Computed values

Mg_2 cluster on Si(111):H with each top-layer Si atom bonded to one H (most stable isomer lying flat on the surface) was studied in r2SCAN+rVV10, where its shortest Mg-Mg bond length in the cluster equals 3.34 Å, its d_min(H_surf) equals 2.95 Å, its sum of the Bader charges of the cluster atoms equals 0.25 e, its net spin magnetisation of the cluster by Hirshfeld partitioning equals 0.0 Bohr magnetons and its adhesion energy relative to the free cluster frozen in its supported geometry (positive = bound) equals 0.30 eV.